[RPBE//rev-vdW-DF2] the reaction Ni(dmap)2(g) + 2/3 Si3H8(g) → NiSi2(s) + 2 CH3N(CH3)CH2C(CH3)O(g) + 11/3 H2(g), dmap: 1-dimethylamino-2-propoxide (remark: this method missed its lab check, putting depositions too far uphill): reaction energy without zero-point or thermal corrections = -0.92 eV, reaction free energy at 200 °C with each gas at 1 bar = -4.13 eV, reaction free energy at 300 °C with each gas at 1 bar = -4.71 eV, reaction free energy at 400 °C with each gas at 1 bar = -5.29 eV
[optB88-vdW//rev-vdW-DF2] reaction 2 RuH2(PF3)4(g) + 3 SiHCl3(g) + H2(g) → Ru2Si3(s) + 8 PF3(g) + 9 HCl(g) (remark: this method missed its lab check, putting depositions too far uphill): reaction energy without zero-point or thermal corrections = 8.58 eV, reaction free energy at 200 °C with each gas at 1 bar = 0.27 eV, reaction free energy at 300 °C with each gas at 1 bar = -1.32 eV, reaction free energy at 400 °C with each gas at 1 bar = -2.90 eV